Calculated properties

Compound, Space group, Case, Theory, Result
MgCd3Sb8, C222, -, HSE06, theoretical Eg 0.72 eV
Na4MgAlAs3, "P21/c, monoclinic", -, r2SCAN, K0 40 GPa
AgRhS2, R-3m, -, HSE06, formation energy -0.56 eV per atom
ordered Hf0.5Zr0.5Al3, "I4mm, tetragonal", spin-orbit: if heavy, "the bands' velocities (r²SCAN, with PBEsol's spin-orbit correction)", "r²SCAN intraband plasma frequency with spin-orbit coupling correction, if any 4.53 eV"